Simulation summary

Sc3CrO6 [R-3], neutral O vacancy by r2SCAN meta-GGA => neutral vacancy formation energy E$_f$ for the highest-electronegativity element 6.26 eV, net magnetic moment of the vacancy supercell relative to the pristine supercell 0.00 Bohr magnetons